{"formula": "Y,Ga-codoped polar orthorhombic (Pca2_1) Hf0.5Zr0.5O2 with Y on 6.25% and Ga on 6.25% of the cation sites and compensating vacancies on 3.12% of the O sites", "case": "zero external stress, one special quasi-random Hf14Zr14Y2Ga2O62 cell, domain-wall-free switching with interchange of the spacer and polar layers", "xc": "r2SCAN", "remark": "not checked against measurements; the band's highest image may be no saddle", "switching barrier [meV per formula unit]": 41.7}
{"formula": "hexagonal lanthana", "case": "vanadium incorporated on the La sublattice, most stable configuration of each charge state", "xc": "r2SCAN", "remark": "the supercell may bias an open shell's anisotropy; not checked against measurements", "slope of the formation energy with tensile biaxial strain in the (001) plane (charge 0) [meV/%]": 164, "slope of the formation energy with tensile strain under uniaxial stress along [100] (charge 0) [meV/%]": 31}
{"formula": "the gas-phase reaction AlFI2 → AlF + I2", "xc": "rev-vdW-DF2//PBE0-D3(BJ)", "remark": "not checked against measurements", "reaction enthalpy at 298 K [kJ/mol]": 291.9}
{"formula": "gas-phase reaction ZrCp(NMe2)3 + H2O → Zr(NMe2)3(OH) + CpH", "xc": "CCSD(T)//PBE0-D3(BJ)", "remark": "not checked against measurements; the barrier from the reactants' complex may be much higher", "activation enthalpy at 298 K (one step, from separated reactants) [kJ/mol]": 82.9}
{"formula": "gaseous SnCl2(O2CH)", "case": "name: dichloro(formato)tin", "xc": "ωB97M-V//ωB97X-D3(BJ)", "remark": "not checked against measurements", "adiabatic electron affinity (the anion is rearranged) [eV]": 3.97}
{"formula": "(001)-oriented polar orthorhombic Hf0.5Zr0.5O2 (space group Pca2_1) between short-circuited titanium-terminated TiN(111) electrodes", "case": "8 cation planes thick, ordered alloy, rock-salt TiN strained to fit the film, abrupt single-domain model, polarization counted from cubic fluorite, with 1/6 O added for each outermost cation at its top interface, polarized toward the top interface, planes counted from the interface that the polarization points away from", "xc": "r²SCAN+rVV10", "remark": "not checked against measurements", "density of states at the Fermi level in cation plane 7 [per eV per cation]": 0.031, "density of states at the Fermi level in cation plane 8 [per eV per cation]": 0.16}
{"formula": "S vacancy in the near-interface region of amorphous Al2O3 on a single MoS2 layer", "case": "depth 1.5 Å in the MoS2 monolayer from interface 2, 3 Mo neighbours", "xc": "HISS", "remark": "one site in one model; a nearby site is lower; a lower state of another sort isn't counted; a broken-symmetry spin state; the same calculation in HSE06 missed its lab check", "effective correlation energy U (charge 0) [eV]": 1.07, "effective correlation energy U (charge -1) [eV]": 0.84}
{"formula": "C15 LuRh2", "sg": "Fd-3m", "case": "r2SCAN structure", "xc": "HSE06", "product ρλ of resistivity and mean free path (constant mean free path) [×10⁻¹⁶ Ω m²]": 15.0}
{"formula": "gaseous Mo(NtBu)H", "case": "name: (tert-butylimido)hydridomolybdenum", "xc": "ωB97M-V//ωB97X-D3(BJ)", "remark": "a ground state's spin is unsure", "Mo 5s share of the extra electron's orbital in the relaxed anion [%]": 57, "Mo 4d share of the extra electron's orbital in the relaxed anion [%]": 37, "root-mean-square radius of the extra electron's orbital in the relaxed anion [Å]": 2.1}
{"formula": "amorphous InGaZnO4 of low density (5.24 g/cm³)", "case": "H atom (of a hydroxyl; nearest O at 0.969 and 2.28 Å; its O has In at 2.22 Å (which has 5 O), In at 2.25 Å (6 O), In at 2.30 Å (5 O)) at interstitial H (charge +1; as a hydroxyl; nearest metals In at 2.6 Å, In at 2.7 Å, In at 2.7 Å, Zn at 2.7 Å and Zn at 3.6 Å)", "xc": "HSE06 on r²SCAN geometries", "remark": "such values missed their lab check, which had only other elements; a learned potential made the glass", "quadrupole coupling C_Q of ²H [MHz]": 0.294, "field-gradient asymmetry η": 0.04}
{"formula": "Sn(OH) + O⁻ channel of DEA to gaseous SnO(OH)", "xc": "ωB97M-V//ωB97X-D3(BJ)", "remark": "not checked against measurements", "thermochemical threshold energy at 0 K [eV]": 2.07}
{"formula": "c-boron nitride", "case": "W at an interstitial site, atoms exchanged with reservoirs of the pure elements", "xc": "HSE06", "remark": "a lower state may be missing; a hybrid suits this metal reservoir poorly; not checked against measurements", "formation energy with Fermi level at valence band top (charge +3) [eV]": 13.43}
{"formula": "dissociation step HCl(a) → Cl(a) + H(a) on TiAl(110) (γ phase, Al termination)", "xc": "harmonic transition-state theory on r²SCAN+rVV10//rev-vdW-DF2", "remark": "the same calculation in rev-vdW-DF2 missed its lab check on barriers; the slab's lower magnetic state isn't used", "log10 of the forward rate constant in s⁻¹ (200 °C)": 11.8, "log10 of the forward rate constant in s⁻¹ (300 °C)": 11.8, "log10 of the forward rate constant in s⁻¹ (400 °C)": 11.8, "log10 of the backward rate constant in s⁻¹ (300 °C, per site at unit coverages)": -2.2, "log10 of the reaction probability per collision from the gas (300 °C)": -0.4}
{"formula": "one Pt atom on a free-standing octahedral (1T) HfSe2 monolayer missing one Se atom from the upper face and a nearest Se atom from the lower face", "xc": "rev-vdW-DF2 on r²SCAN+rVV10 geometries", "remark": "the same calculation in r2SCAN+rVV10 missed its lab check; the empty opening is metastable", "binding energy (at its deepest site, against the free atom, positive if bound) [eV]": 7.53, "energy relative to an adatom on the pristine sheet (at its deepest site) [eV]": -2.83}
{"formula": "4H-silicon carbide", "case": "Co incorporated on the C sublattice, substitutional site 2a, coordination number 4 with Si ligands, mean bond length at the site 1.89 Å", "xc": "r2SCAN", "unpaired electrons (charge +2)": 1, "unpaired electrons (charge +1)": 0.0, "unpaired electrons (charge 0)": 1, "unpaired electrons (charge -1)": 0.0, "local moment on the Co atom (charge +2, in its PAW sphere) [μB]": 0.92, "local moment on the Co atom (charge 0, in its PAW sphere) [μB]": 0.03}
{"formula": "gas-phase dissociation Mo(PhEt)(CO)3⁺ → Mo(CO)3⁺ + PhEt", "case": "PhEt: ethylbenzene", "xc": "ωB97M-V//ωB97X-D3(BJ)", "remark": "not checked against measurements", "dissociation energy at 0 K [eV]": 3.68}
{"formula": "non-crystalline Nb2O5", "case": "one He atom, bottleneck geometry for a single cell: centre to nearest atom of the empty glass 1.99 Å, ring composition 6 Nb and 6 O, shortest guest–glass separation He···O 2.20 Å", "xc": "rev-vdW-DF2 on r²SCAN+rVV10 geometries", "remark": "not checked against measurements; a learned potential made the glass", "barrier to permeation (highest point of the easiest path through the glass, relative to the free gas) [eV]": 0.62, "barrier to diffusion (highest point of the easiest path through the glass, relative to the lowest site) [eV]": 0.61}
{"formula": "wurtzite gallium(III) nitride", "sg": "P63mc, No. 186", "case": "Pt incorporated on the Ga sublattice, neutral defect with 3 unpaired electrons", "xc": "PBEsol (partly with r²SCAN force constants) + T-matrix", "remark": "not checked against measurements; leaves out scattering by the defect's spin or reorientation", "resonant phonon-scattering frequency [THz]": 1.9}
{"formula": "GeH4 on Si(100)(2×1) with a single OH and a single H on each dimer, the OH groups aligned on one side of the row", "case": "associative (non-dissociative) adsorption at 0.85 nm⁻²", "xc": "r²SCAN+rVV10", "remark": "not checked against measurements", "adsorption energy (negative if bound) [eV]": -0.25}
{"formula": "β-silicon nitride", "case": "Zr incorporated on the Si sublattice", "xc": "r²SCAN with HSE06 band edges", "remark": "less sure for a partly filled d or f shell; a charge may not be stable; an unsure finite-size correction; the carriers may be the host's own; the host's gap may be too narrow", "transition level above valence band (-2/-4) [eV]": 5.64, "transition level below conduction band (-2/-4) [eV]": 0.13}
{"formula": "orthorhombic antimony triselenide", "sg": "Pnma, No. 62", "case": "Si incorporated on the Sb sublattice, at the 4c position, 5 × Se at ⟨d⟩ = 2.84 Å, under the growth limit most favourable to the dopant (Δμ_Si = -0.54 eV, Δμ_Sb = 0 eV, zero = pure element)", "xc": "r²SCAN+rVV10 with HSE06 band edges", "remark": "a lower state may be missing; not checked against measurements", "formation energy with Fermi level at valence band top (charge +1) [eV]": 0.20, "formation energy with Fermi level at valence band top (charge 0) [eV]": 1.34, "formation energy with Fermi level in mid gap [eV]": 0.90}
{"formula": "interstitial O at the asymmetric 70° grain boundary (10 -6 -4 1)/(8 -6 -2 -9) in hcp Ru", "case": "site ranked 2 of 137 from the most stable by a learned potential, 0.99 solute atoms per nm²", "xc": "PBEsol", "remark": "not checked against measurements", "segregation energy from its most stable site in bulk Ru (negative if bound) [eV]": -2.56}
{"formula": "MoO2F2* dissociation to MoOF2* + O* on H/Mo(110) with 10.7 H atoms/nm²", "case": "periodic surface cell of 1.12 square nanometres", "xc": "RPBE//rev-vdW-DF2", "remark": "the clean surface was searched harder than the layer; only an estimate, as no saddle converged", "energy of the transition state less that on the clean surface, both relative to the gas [eV]": 0.67}
{"formula": "monoclinic (P21/c) HfO2 with Sc on 18.8% of the cation sites and compensating vacancies on 4.69% of the O sites", "case": "stress-free, one quasi-random Hf26Sc6O61 cell", "xc": "PBEsol", "remark": "not checked against measurements", "shortest edge of the pseudocubic cell [Å]": 5.120, "middle edge of the pseudocubic cell [Å]": 5.150, "longest edge of the pseudocubic cell [Å]": 5.259}